Computed values

transition-state theory on r2SCAN+rVV10 (no better than guessing on published processes) run on bare W(110) versus amorphous Si3N4 with 4.3 NH2 and 4.3 NH per nm², initial uptake of HfCl4 after the inhibitor trimethoxy(phenyl)silane (100 Pa; a full layer wherever it stays), precursor at 10 Pa (remark: this method missed its lab check on sticking probabilities; first steps on ideal surfaces, not a film's selectivity; one patch of a glass that a learned potential made; the slab has a lower form; this approach missed its lab check on selectivity; uptake on Si3N4 may be too high; uptake on W(110) may be too high) finished: log10 of the uptake rate on W(110) over that on Si3N4 (150 °C) = 0.0, log10 of the uptake rate on W(110) over that on Si3N4 (250 °C) = 0.0, log10 of the uptake rate on W(110) over that on Si3N4 (350 °C) = 0.0